crystal	space group	case	theory	remark	substitution energy [eV]
NiAl2	I4/mmm	Si substituting for Al (10-fold site), 1 in 20	DFT-LDA	doubtful: it includes the strain energy of another functional's geometry	-0.2
tetragonal Mg₂Sr₂SiGe	P4mm	zinc replacing magnesium, substitution level 1/8	GGA-PBEsol	-	0.3
hexagonal IrCaO₃	P6₃22	antimony replacing iridium, substitution level 1/6	MS0	doubtful: it includes the strain energy of another functional's geometry	-2.2
Ni3Sn	P63/mmc	Lu substituting for Sn, 1 in 6	r2SCAN+SOC	-	-0.6
stannite HgCu₂SiTe₄	I4̄2m	chlorine replacing tellurium, substitution level 1/16	GGA-PBEsol	-	0.3
GeSi5	Cc	P substituting for Si (site 3 of 5), 1 in 60	r2SCAN meta-GGA	-	0.3
tetragonal PbSe₂	I4/mcm	zirconium replacing lead, substitution level 1/8	MACE-MPA-0 (machine-learned potential)	-	-2.2
tetragonal Hf₂Si	I4/mcm	tungsten replacing hafnium, substitution level 1/16	r2SCAN meta-GGA	-	1.0
hexagonal Pb₃NiY₅	P6₃/mcm	silver replacing nickel, substitution level 1/4	r2SCAN+rVV10	-	0.2
LaPd2Ge	Pnma	Cu substituting for Pd, 1 in 16	PET-MAD-S 1.6 (machine-learned potential)	-	1.1
Pd5Cu2Sb	Fmmm	Zn substituting for Cu, 1 in 8	GGA-PBEsol	-	-1.1
tetragonal Hf₃Te₂	I4/mmm	copper replacing hafnium (13-fold site), substitution level 1/15	r2SCAN+rVV10	-	1.7
roquesite (InCuS₂)	-	bismuth replacing sulfur, substitution level 1/16	SCAN+rVV10	doubtful: it includes the strain energy of another functional's geometry	2.4
tetragonal TaNa₃S₄	I4̄2m	niobium replacing tantalum, substitution level 1/5	r2SCAN meta-GGA	-	0.2
orthorhombic YBO₂Se	Cmc2₁	chlorine replacing oxygen (next to 2 B), substitution level 1/12	GGA-PBEsol	-	6.1
monoclinic Al₂In₃N₃P₂	Cm	lead replacing indium (site 2 of 3), substitution level 1/9	optB86b-vdW	doubtful: it includes the strain energy of another functional's geometry	1.7
triclinic Al₆Ni₄PtIr	P1	germanium replacing aluminum (site 4 of 6), substitution level 1/18	r2SCAN meta-GGA	-	1.7
hexagonal AlMoTiN	P6₃mc	tungsten replacing molybdenum, substitution level 1/8	GGA-PBEsol	-	0.4
Y5SnS4	I4/m	Br substituting for S, 1 in 12	mBEEF	doubtful: it includes the strain energy of another functional's geometry	2.0
tetragonal Ni₃RuLa₂Si₄	P4̄m2	palladium replacing ruthenium, substitution level 1/4	r2SCAN meta-GGA	-	0.1
ReZrSe₄	-	bismuth replacing rhenium in a sheet, substitution level 1/6	r2SCAN meta-GGA	-	0.0
ZnTe	-	iridium replacing zinc, substitution level 1/16	HSE06 hybrid DFT	-	2.8
orthorhombic AgIrMo₅Ti	Pmm2	magnesium replacing silver, substitution level 1/4	DFT-LDA	doubtful: it includes the strain energy of another functional's geometry	-0.3
cubic Sr₄SbTe₃	Pm3̄m	lead replacing antimony, substitution level 1/4	AM05	doubtful: it includes the strain energy of another functional's geometry	1.0
hexagonal CdKCO₃F	P6̄c2	rubidium replacing potassium, substitution level 1/6	GGA-PBEsol	-	0.0
tetragonal Cu₂SrO₂	I4₁/amd	silver replacing copper, substitution level 1/12	SevenNet-0 (machine-learned potential)	-	0.6
monoclinic Al₄CuCo₂Ru	C2/m	iridium replacing cobalt, substitution level 1/8	PET-OMat-S (machine-learned potential)	-	-0.6
chalcopyrite InAgTe₂	-	rhenium replacing silver, substitution level 1/10	GGA-PBEsol	doubtful	3.7
tetragonal CrN	I4/m	cobalt replacing chromium, substitution level 1/12	r2SCAN meta-GGA	-	1.1
monoclinic InAu₄Sb	P2/c	cadmium replacing gold (site 1 of 2), substitution level 1/16	PET-OMat-S (machine-learned potential)	-	-0.1
cubic MoKCs₂F₆	Fm3̄m	barium replacing cesium, substitution level 1/6	r2SCAN+D3(BJ)-ATM	-	0.9
perovskite YLaO₃	-	tantalum replacing yttrium, substitution level 1/8	r2SCAN meta-GGA	-	4.4